DFT results

## a-Al-Sn-Zn-O with an Al:Sn:Zn atomic ratio of 1:2:4
DFT-HSE06 results
remark: a learned potential made the glass; not checked against measurements
mean effective mass of electrons: 0.291 m₀

## Be-doped rock-salt MgO (2 Be replacing Mg in 16 formula units), one quasi-random cell, (111) film clamped to the lattice of TiN, space group P1, pseudocubic axes a ≤ b ≤ c
DFT-PBEsol results
remark: not checked against measurements
cell length a: 4.192 Å
b: 4.192 Å
unit-cell edge length c: 4.209 Å
V_cell/Z: 18.49 Å^3
maximum deviation of the cell angles from 90°: 0.8 deg

## Ir(111), with a quarter layer of O in fcc hollows (2×2), N atom (in C10H28N5Ta; bonded to 2 C and Ta; N-C 1.45 to 1.46 Å, N-Ta 2.01 Å; one of 3 alike) of reacted Ta(NMe2)5 (split into C10H28N5Ta (on Ir and O) and 2 × H (on Ir)), coverage 0.98 per nm²
r2SCAN ΔSCF on r2SCAN+rVV10 geometries results
remark: not checked against measurements; other products may be lower
N 1s binding energy shift relative to the average over inequivalent N atoms bonded to 2 C and Ta in gas-phase Ta(NMe2)5, with the work function of the adsorbate-free surface added: 0.61 eV
initial-state part of the N 1s shift (relative to N bonded to 2 C and Ta in gaseous Ta(NMe2)5, the mean over its unlike such atoms, after adding the adsorbate-free surface's work function): 2.11 eV
final-state (screening) part of the N 1s shift (relative to N bonded to 2 C and Ta in gaseous Ta(NMe2)5, the mean over its unlike such atoms, after adding the adsorbate-free surface's work function): -1.50 eV

## hydroxylated (-111) surface of monoclinic HfO2 with 2.3 terminal and 2.3 bridging OH groups per nm², surface Hf atom (bonded to 6 O, and to O of the adsorbate; 1.6 Å below the adsorbate-free surface's top heavy atom) beside the adsorbed product of the step Ru(chd)(CO)3 → Ru(chd)(CO)2* + CO (chd = 1,3-cyclohexadiene), adsorbed at an areal density of 0.76/nm²
HSE06 ΔSCF on r2SCAN+rVV10 geometries results
remark: its lab check passed, but had no case like this; the product may have lower forms; less sure for a transition metal in a compound
XPS chemical shift of Hf 4f7/2 from the substrate component: 0.36 eV

## bare RuAl(110) surface, surface Al atom (bonded to 6 Ru and 4 Al, and to I and Ti of the adsorbate; 0.1 Å below the adsorbate-free surface's top heavy atom; one of 2 alike) beside reacted TiI4 (split into I3Ti (on Al and Ru) and I (on Al and Ru)), adsorbed at an areal density of 1.00/nm²
PBEsol ΔSCF on r2SCAN+rVV10 geometries results
remark: its lab check passed, but had no case like this; its calibration, in a metal, may not carry over; other products may be lower
E_B(Al 2p3/2) (E_F = 0, calibrated to one experimental line): 72.06 eV

## zinc- and hafnium-codoped wurtzite AlN, with 8.33% and 8.33% of cation sites occupied, respectively, unstressed, one Al40Zn4Hf4N48 SQS, uniform polarity inversion across the flat-layer hexagonal state
DFT-r2SCAN results
remark: not checked against measurements
polarisation switching barrier: 196.1 meV per formula unit
energy difference between the reversed and initial states at fixed dopant positions: 2.2 meV per formula unit
half of the polarisation reversal 2P_s along the c-axis: 125.4 μC/cm²

## second transition state in the aqueous cleavage of the Mo-O bond of MoO2(OH)-OMoO2OH (a cluster model of MoO3) by H2O2 (keeping its O-O bond), 3 further explicit waters, etchant at 1 mol/L, a path on which the metal first binds the new group; at this point: H transfer
ωB97M-V/SMD//B3LYP-D4 results
WBI(Mo–O_leaving): 0.52
IAO charge on the central Mo atom: 1.92 e
IAO partial charge of the leaving oxygen atom: -0.84 e

## ZnGaInO4 [P2/m], Mg_Zn-O_i associate, cation-ordered supercell, global-minimum configuration found per charge state
DFT-HSE06 results
remark: not checked against measurements
lowest principal elastic dipole moment at charge -2 and E_F = E_v (positive sign: defect expands the lattice): -1.5 eV
intermediate principal value of the elastic dipole tensor (positive = expansive) for charge state -2, Fermi level at the VBM: 10.7 eV
maximum eigenvalue of the elastic dipole tensor P_ij for q = -2 and E_F = E_VBM (positive = expansive): 15.8 eV

## bare (110) face of tungsten, reaction AlCl3 → AlCl2* + Cl* at a full inhibitor layer of aniline (bound by aniline → C6H6N* + ½ H2; 2.0 per nm²), less one molecule per cell,, lateral cell area: 1.48 nm²
r2SCAN+rVV10 results
remark: not checked against measurements
transition-state level, with the zero of energy at the separated reactants: -3.06 eV
energy barrier with respect to the adsorbed state: 0.04 eV
reaction energy before product desorption, relative to the separated reactants: -3.35 eV

## single interstitial Mo atom in a-Zr2Al2O7, charge q = +6, E_F − E_VBM = E_g/2, mean of the per-cell minimum-energy sites
r2SCAN+rVV10 on r2SCAN geometries results
remark: not checked against measurements; a learned potential made the glass
solution energy with bulk molybdenum as the reference state: 3.85 eV
dissolution energy with respect to a free Mo atom: -2.14 eV

## gaseous ZrMeCl, name: chloro(methyl)zirconium
ωB97M-V//ωB97X-D3(BJ) results
remark: a ground state's spin is unsure
E(anion, optimized) − E(anion, neutral geometry): -0.11 eV

## 4H-SiC, P_Si-H_i associate, 4H polytype, charge +1, spin 1/2, on the hexagonal site of Si, about C3v symmetry, nucleus: H with 1 C at 1.09 Å and 1 P at 1.75 Å, part of the defect, 1.75 Å from the atom with the most spin
DD-PBE0 on HSE06 geometries results
remark: this charge is never the stable one
isotropic ¹H HFCC a_iso: -9.70 MHz
electron–nuclear dipolar coupling A_dip of ¹H (A∥ = A_iso + 2A_dip): 13.3 MHz
site spin magnetisation (Voronoi-cell integration): 0.040 electrons

## NaCl-type GaN with Dy substituting 16.7% of the cations, σ = 0, single SQS configuration, Ga40Dy8N48
r2SCAN+rVV10 results
crystal volume per cation-sublattice site: 21.78 Å^3

## gaseous MoCl3(NH2)⁻, anion of: amidotrichloromolybdenum
ωB97M-V//ωB97X-D3(BJ) results
ground-state 2S + 1 value: 4

## cubic BAs [F-43m], F on As's site, neutral, F relaxed off the site
PBEsol (partly with r2SCAN force constants) + T-matrix and Boltzmann transport results
remark: the same calculation in r2SCAN missed its lab check; from a small supercell, whose images affect the defect strongly
phonon thermal conductivity at 300 K and a defect density of 1 × 10¹⁷ cm⁻³: 1220 W/(m K)
300 K lattice thermal conductivity at a defect density of 1E18 cm-3: 955 W/(m K)
phonon contribution to the thermal conductivity at 300 K with 1 × 10¹⁹ defects per cm³: 358 W/(m K)
κ_L at 300 K with 1 × 10²⁰ defects/cm³: 95.8 W/(m K)

## gas-phase reaction Ga(iPr)3 + H2O → Ga(iPr)2(OH) + C3H8
transition-state theory on PBE0-D3(BJ) results
remark: not checked against measurements; the barrier from the reactants' complex may be much higher
log10 of the reaction frequency per molecule (s⁻¹) in 100 Pa of co-reactant at 200 °C: -1.4
log10 of the reaction frequency per molecule (s⁻¹) in 100 Pa of co-reactant at 300 °C: -0.7
log10 of the reaction frequency per molecule (s⁻¹) in 100 Pa of co-reactant at 400 °C: -0.2